DFT results

methylated amorphous SiO<sub>2</sub> as a model for SiOCH, with 2.8 Si–CH<sub>3</sub> nm⁻² and 1.4 OH nm⁻², bis(ethylcyclopentadienyl)ruthenium adsorbed, surface cell area 1.45 nm²
functional: transition-state theory on ωB97M-V//r²SCAN+rVV10
remark: not checked against measurements; one patch of a glass that a learned potential made; the slab may have a lower form
Arrhenius activation energy of molecular desorption (250 °C): 0.79 eV
log10 of the rate constant of molecular desorption in s⁻¹ (150 °C): 7.8
log10 of the rate constant of molecular desorption in s⁻¹ (250 °C): 9.6
log10 of the rate constant of molecular desorption in s⁻¹ (350 °C): 10.8
log10 of the rate constant of molecular desorption in s⁻¹ (450 °C): 11.7

amorphous Al<sub>2</sub>O<sub>3</sub> film surface with an areal OH density of 7.2/nm², MoOCl4 adsorbed on a full inhibitor layer of acetic acid (bound by AcOH + OH* → C2H3O2* + H2O; 5.4 per nm²), surface cell area 1.11 nm²
functional: transition-state theory on HSE06-D3(BJ)//r²SCAN+rVV10
remark: not checked against measurements; one patch of a glass that a learned potential made; the reference layer relaxed to a lower form; the slab has a lower form; with estimated vibrations
Arrhenius activation energy of molecular desorption (400 °C): 0.95 eV
log10 of the rate constant of molecular desorption in s⁻¹ (250 °C): 8.4
log10 of the rate constant of molecular desorption in s⁻¹ (400 °C): 10.4
log10 of the rate constant of molecular desorption in s⁻¹ (550 °C): 11.7

clean Ru(0001), MoCl5 adsorbed on a full inhibitor layer of butylphosphonic acid (bound by BuPO3H2 → PC4H10O3* + ½ H2; 5.7 per nm²), less one molecule per cell,, surface cell area 1.57 nm²
functional: transition-state theory on optB88-vdW//r²SCAN+rVV10
remark: not checked against measurements; each molecule is taken to wait as the bound ion; the adsorbed precursor is ionized, so this holds only at about one per cell; the reference layer relaxed to a lower form; with estimated vibrations
Arrhenius activation energy of molecular desorption (400 °C): 1.80 eV
log10 of the rate constant of molecular desorption in s⁻¹ (250 °C): -0.5
log10 of the rate constant of molecular desorption in s⁻¹ (400 °C): 3.4
log10 of the rate constant of molecular desorption in s⁻¹ (550 °C): 5.8

amorphous Si3N4 with 4.3 NH2 and 4.3 NH per nm², Mo(CO)6 adsorbed on a full inhibitor layer of CF3COOH (bound by CF3COOH + NH2* → C2O2F3* + NH3; 3.4 per nm²), less one molecule per cell,, 1.16 nm² cell
functional: transition-state theory on optB88-vdW//r²SCAN+rVV10
remark: not checked against measurements; one patch of a glass that a learned potential made; the slab has a lower form; with estimated vibrations
Arrhenius activation energy of molecular desorption (250 °C): 0.73 eV
log10 of the rate constant of molecular desorption in s⁻¹ (150 °C): 7.7
log10 of the rate constant of molecular desorption in s⁻¹ (250 °C): 9.4
log10 of the rate constant of molecular desorption in s⁻¹ (350 °C): 10.5

clean Mo(110), H2O adsorbed on a full inhibitor layer of ethanol (bound by EtOH → C2H5O* + ½ H2; 5.9 per nm²), surface cell area 1.54 nm²
functional: transition-state theory on rev-vdW-DF2//r²SCAN+rVV10
remark: r2SCAN+rVV10 missed its lab check on layers' densities and losses; includes a rearrangement of the surface; the reference surface relaxed to a lower form
Arrhenius activation energy of molecular desorption (250 °C): 0.44 eV
log10 of the rate constant of molecular desorption in s⁻¹ (150 °C): 11.6
log10 of the rate constant of molecular desorption in s⁻¹ (250 °C): 12.6

2×1 reconstruction of Si(100) with one NH<sub>2</sub> and one H coadsorbed on each dimer and NH<sub>2</sub> at the same end of every dimer in a row, aniline adsorbed, surface cell area 1.18 nm²
functional: transition-state theory on r²SCAN+rVV10
remark: not checked against measurements
Arrhenius activation energy of molecular desorption (250 °C): 0.54 eV
log10 of the prefactor of molecular desorption in s⁻¹ (250 °C): 16.9
log10 of the rate constant of molecular desorption in s⁻¹ (150 °C): 10.4
log10 of the rate constant of molecular desorption in s⁻¹ (250 °C): 11.6
log10 of the rate constant of molecular desorption in s⁻¹ (350 °C): 12.5
log10 of the rate constant of molecular desorption in s⁻¹ (450 °C): 13.0

amorphous HfO<sub>2</sub> film surface with an areal OH density of 6.7/nm², methoxo(methyl)bis(methylcyclopentadienyl)hafnium adsorbed on a full inhibitor layer of acetylacetone (enol) (bound by Hacac + OH* → C5H7O2* + H2O; 3.3 per nm²), surface cell area 1.19 nm²
functional: transition-state theory on r²SCAN+rVV10
remark: not checked against measurements; one patch of a glass that a learned potential made; with estimated vibrations
Arrhenius activation energy of molecular desorption (250 °C): 0.63 eV
log10 of the prefactor of molecular desorption in s⁻¹ (250 °C): 18.8
log10 of the rate constant of molecular desorption in s⁻¹ (150 °C): 11.2
log10 of the rate constant of molecular desorption in s⁻¹ (250 °C): 12.7

clean W(110), MoCl5 adsorbed on a full inhibitor layer of butanoic acid (bound by nPrCOOH → C4H7O* + O* + ½ H2; 4.0 per nm²), surface cell area 1.48 nm²
functional: transition-state theory on r²SCAN+rVV10
remark: not checked against measurements; with estimated vibrations
Arrhenius activation energy of molecular desorption (400 °C): 1.78 eV
log10 of the prefactor of molecular desorption in s⁻¹ (400 °C): 18.7
log10 of the rate constant of molecular desorption in s⁻¹ (250 °C): 1.5
log10 of the rate constant of molecular desorption in s⁻¹ (400 °C): 5.3
log10 of the rate constant of molecular desorption in s⁻¹ (550 °C): 7.8

bare TiN(100) surface, MoO2Cl2 adsorbed on a full inhibitor layer of CF3COOH (bound by CF3COOH → C2O2F3* + ½ H2; 5.6 per nm²), less one molecule per cell,, surface cell area 1.78 nm²
functional: transition-state theory on optB88-vdW//r²SCAN+rVV10
remark: not checked against measurements; with estimated vibrations
Arrhenius activation energy of molecular desorption (400 °C): 1.64 eV
log10 of the rate constant of molecular desorption in s⁻¹ (250 °C): 3.2
log10 of the rate constant of molecular desorption in s⁻¹ (400 °C): 6.8
log10 of the rate constant of molecular desorption in s⁻¹ (550 °C): 9.0

(0001) surface of wurtzite CoO bearing 5.7 bridging OH groups per square nanometre, representing cobalt native oxide, tricarbonyl(trimethylenemethane)ruthenium adsorbed, surface cell area 1.40 nm²
functional: transition-state theory on optB88-vdW//r²SCAN+rVV10
remark: not checked against measurements; this method nearly closes the oxide's gap
Arrhenius activation energy of molecular desorption (250 °C): 0.55 eV
log10 of the rate constant of molecular desorption in s⁻¹ (150 °C): 10.5
log10 of the rate constant of molecular desorption in s⁻¹ (250 °C): 11.7
log10 of the rate constant of molecular desorption in s⁻¹ (350 °C): 12.6
log10 of the rate constant of molecular desorption in s⁻¹ (450 °C): 13.2

OH-terminated a-MoO<sub>3</sub> (4.1 OH/nm²) as a model for molybdenum native oxide, HfCl4 adsorbed on a full inhibitor layer of acetic acid (bound by AcOH + OH* → C2H3O2* + H2O; 4.1 per nm²), surface cell area 1.46 nm²
functional: transition-state theory on r²SCAN+rVV10
remark: not checked against measurements; a structure isn't fully relaxed; one patch of a glass that a learned potential made; the reference layer relaxed to a lower form; with estimated vibrations
Arrhenius activation energy of molecular desorption (250 °C): 1.41 eV
log10 of the prefactor of molecular desorption in s⁻¹ (250 °C): 17.8
log10 of the rate constant of molecular desorption in s⁻¹ (150 °C): 1.0
log10 of the rate constant of molecular desorption in s⁻¹ (250 °C): 4.3
log10 of the rate constant of molecular desorption in s⁻¹ (350 °C): 6.4

amorphous InGaZnO<sub>4</sub> film surface with an areal OH density of 6.9/nm², HfCl4 adsorbed on a full inhibitor layer of aniline (bound by aniline + OH* → C6H6N* + H2O; 4.3 per nm²), less one molecule per cell,, surface cell area 1.16 nm²
functional: transition-state theory on rev-vdW-DF2//r²SCAN+rVV10
remark: not checked against measurements; one patch of a glass that a learned potential made; the slab has a lower form; with estimated vibrations
Arrhenius activation energy of molecular desorption (250 °C): 1.04 eV
log10 of the rate constant of molecular desorption in s⁻¹ (150 °C): 6.6
log10 of the rate constant of molecular desorption in s⁻¹ (250 °C): 9.0
log10 of the rate constant of molecular desorption in s⁻¹ (350 °C): 10.6